Simulation summary

Crystal  Symmetry  System  Method  Remark  Result
monoclinic ordered Ba0.2Sr0.8Te  No. 12  -  PBEsol+D3  -  theoretical energy band gap 1.83 eV
trigonal B4P3Sb  No. 156  +1% [1-100] uniaxial strain  GGA-PBEsol  -  theoretical energy band gap 0.00 eV
trigonal Hf3S5Te  No. 156  -  HSE06 hybrid DFT  doubtful: it includes the strain energy of another functional's geometry  E_f -1.61 eV/atom
cubic Co3NiSi8  No. 221  +3% biaxial strain parallel to (110)  GGA-PBEsol  -  electrical resistivity at 300 K 11.6 uOhm cm
tetragonal TiRh4Al3  No. 139  -  MACE-MPA-0 (machine-learned potential)  -  E_f -1.05 eV/atom
monoclinic Cs4AuHCl2  No. 10  +1.5% [010] uniaxial strain  HSE06 hybrid DFT  -  longest Au–X distance (X = first-shell neighbor) 3.602 Å; average strain perpendicular to the loading direction -0.466 %
AgGaSTe  Cc  -  r2SCAN meta-GGA  -  average bond length from Ga to its 2 closest atoms 2.318 Å
Mg2SnGeAs4  I-4  -  DFT-LDA  -  electron effective mass m* 0.06 m_0